First-principles data

* NiSi (MnP-type), (101) twin boundary, Ru on Si site, 1 solute atom per 1.01 nm²: r2SCAN meta-GGA (remark: not checked against measurements; may depend strongly on the coverage; the solute relaxes over 1 Å off that site) E_seg at the most stable segregation site, relative to a substitutional site in bulk NiSi (negative if bound) -1.33 eV
* Sb substituting for Si at the coincidence interface of Pnma NiSi(010) with two sheets of graphene, substituting for Si 1.6 Å from the interface plane, one solute atom per 1.13 nm², matched at 4:21 surface cells, rotated by 12.6°, graphene strained by 2.4% and 1%: r2SCAN+rVV10 (remark: not checked against measurements; an idealized interface, with no sites tried inside the graphene) E_seg relative to a substitutional site in bulk NiSi (negative if bound) -1.88 eV